Calculated properties

HISS+SOC run on PbZnTe2 (P3m1, No. 156), freestanding sheet, 2L (remark: doubtful) finished: ionization potential = 5.52 eV
PBEsol run on pyrite-type magnesium dioxide, (110) surface, thickness t = 5.1 Å finished: ionization potential = 4.71 eV
optB86b-vdW run on Ba2SrCl6 (Immm, No. 71), (110) surface, thickness t = 8.2 Å finished: ionization potential = 7.21 eV
vdW-DF3-opt1 run on In2Ga2AlAs5 (I-4m2), (100) surface, 8.2 Å film finished: ionization potential = 5.08 eV
HSE12 run on Mg2Zn2S3Te (Cm), (010) surface, 4.0 Å film finished: ionization potential = 7.04 eV
LDA run on TlSe-type KInS2, (100) surface, thickness t = 15.4 Å finished: ionization potential = 6.22 eV
r²SCAN+D4 run on Cd2ZnSSe2 (P3m1, No. 156), (11-20) surface, thickness t = 8.3 Å finished: ionization potential = 6.10 eV
HSE03 run on CuPS (Pnma, No. 62), (010) surface, thickness t = 7.1 Å (remark: doubtful: this k-mesh is coarse for a metal) finished: ionization potential = 5.50 eV
PBEsol run on ordered TlCl0.6Br0.4 (C2/m, No. 12), (010) surface, thickness t = 4.4 Å finished: ionization potential = 5.55 eV
r2SCAN run on Ca4AlSn3 (I4/mcm, No. 140), (101) surface, thickness t = 10.6 Å finished: ionization potential = 3.39 eV
optB86b-vdW run on Tl2ReCl2Br4 (C2/m, No. 12), (110) surface, thickness t = 11.5 Å (remark: not the ground state) finished: ionization potential = 5.71 eV
MGGAC run on BaGaGeH (P3m1, No. 156), (11-20) surface, thickness t = 10.8 Å finished: ionization potential = 3.88 eV
r2SCAN run on ZnSe (R3m), (11-20) surface, 9.9 Å film finished: ionization potential = 6.03 eV [expt.: ZnSe (phase not stated): ionisation energy = 6.82 eV (photothreshold)]
LDA run on PbGe2Br6, neutral antisite Pb on the Ge sublattice (Pb_Ge) in a sheet, 27-site supercell finished: ionization potential = 6.96 eV
r2SCAN run on H2Cd2O3 (P-3m1), sheet, 1 layer finished: ionization potential = 4.00 eV
HSE06 run on MgZn2P2, (11-20) thin film, about 8 Å thick, orientation given in the ordered crystal's axes, with beryllium in place of the outermost zinc finished: ionization potential = 5.36 eV
vdW-DF3-opt2 run on kermesite (antimony oxysulfide) (P-1, No. 2), freestanding sheet, 2L finished: ionization potential = 5.46 eV
HSE06 run on ScSeS (C2/m, No. 12), (001) surface, thickness t = 5.0 Å finished: ionization potential = 5.81 eV
PBEsol run on Cd3Zn3S4Se2 (C2, No. 5), (100) surface, thickness t = 6.0 Å finished: ionization potential = 5.87 eV
HSE12s run on LiH2N, Ni substituting for Li in a sheet, 12.5% Ni (remark: doubtful: the cells may differ in a second way, such as a distortion that only some of them made, so their differences needn't come from the stated change) finished: ionization potential = 4.09 eV
PBEsol run on CaCdPH (P63mc, No. 186), (11-20) surface, thickness t = 6.3 Å finished: ionization potential = 4.47 eV
r²SCAN+D3(BJ)-ATM run on Ga2AlSb3 (Cmc21), (100) surface, 19.4 Å film finished: ionization potential = 4.78 eV
r2SCAN run on MgS2 (R-3m, No. 166), (11-20) surface, thickness t = 7.9 Å finished: ionization potential = 5.41 eV
r2SCAN run on ordered Rb0.5Li0.5Br (Immm, No. 71), (100) surface, thickness t = 10.7 Å finished: ionization potential = 6.15 eV